{"compound": "AuGe2", "space_group": "Pnnm", "method": "r²SCAN", "net magnetic moment μ [Bohr magnetons per atom]": 0.00}
{"compound": "O₈W₃Zn₂", "space_group": "P6₃mc", "method": "r2SCAN+U", "E_f [eV/atom]": -1.88}
{"compound": "Sr2OTe", "space_group": "P4/nmm", "method": "HSE", "computed minimum direct energy gap [eV]": 2.84, "computed energy gap including spin-orbit interaction [eV]": 2.62}
{"compound": "CuNbO₃", "space_group": "C2/m", "method": "r2SCAN+U+rVV10", "bulk modulus B [GPa]": 57}
{"compound": "In₂SSe", "space_group": "P3m1", "method": "r2SCAN with independent particles and HSE06's gap", "spread in the absorption edge across light polarizations [eV]": 0.14, "high-frequency dielectric constant ε∞ in the independent-particle approximation": 7.02, "photovoltaic efficiency limit for an absorber thickness of 500 nm [%]": 8.8, "abs. coeff. (589 nm) [per μm]": 1.52}
{"compound": "Ag₄Al₇Ca₃(100) surface", "space_group": "C2/m", "method": "r²SCAN", "vacuum work function [eV]": 3.40}
{"compound": "BaO₇Te₃", "space_group": "P2₁/c", "method": "strained cells' levels (r2SCAN, without spin-orbit coupling)", "electron deformation potential [eV]": 0.4}
{"compound": "BYF", "space_group": "C2/m", "system": "temperature: 300", "method": "HSE", "κL,c (300 K, BTE, HSE06) [W m⁻¹ K⁻¹]": 2.56, "experimental value": "thermal conductivity 3.5 W/(m K) (monoclinic, 300 K)"}
{"compound": "Ba₄O₁₂TiZr₃", "space_group": "P4/mmm", "method": "r²SCAN", "bulk modulus B [GPa]": 166}
{"compound": "alpha-samarium metaborate", "method": "r²SCAN", "bulk modulus B [GPa]": 137}
{"compound": "Ba₂Cu₂O₁₀PtSrY₂", "space_group": "C2/m", "method": "Boltzmann equation in the hybrid HSE06", "off-diagonal fraction κOD/κL at 300 K from phonon Boltzmann transport at the HSE06 level [%]": 12.36, "HSE06 mean relative line width of the phonon modes at 300 K from the Peierls-Boltzmann equation [%]": 2.27}
{"compound": "MgPd2Si", "space_group": "Pnma", "system": "start: r²SCAN", "method": "G₀W₀@r2SCAN", "G0W0 electron lifetime at 2 eV [fs]": 8.8, "inelastic mean free path of electrons at 2 eV from one-shot GW [nm]": 4.9, "τh at 2 eV (G₀W₀) [fs]": 10.0, "inelastic scattering length of holes at 2 eV in the G0W0 approximation [nm]": 2.23, "inelastic mean free path of electrons at 5 eV from one-shot GW [nm]": 1.6}